| Compound | Case | Functional | Remark | Atomic s spin population ρ<sub>s</sub> in the PAW sphere [electrons] | n<sub>p</sub>↑ − n<sub>p</sub>↓ within the atomic PAW sphere [electrons] | d-orbital spin population in the atom's PAW sphere [electrons] |
|---|---|---|---|---|---|---|
| amorphous InGaZnO4 | Zn atom (neighbours O at 1.90, 1.91, 1.99 and 2.03 Å; nearest metal Zn at 2.86 Å; 4.37 Å from the defect) at an O vacancy holding two H (charge +1; as two H on metals; the missing O was bonded to 3 In and 1 Zn; nearest metals Zn at 1.7 Å, In at 2.3 Å, In at 2.3 Å, In at 2.5 Å and Zn at 3.0 Å) | r2SCAN meta-GGA | a learned potential made the glass; the structure isn't a minimum in HSE06; this form is never the stable one in HSE06 | 0.001 | 0.003 | 0.004 |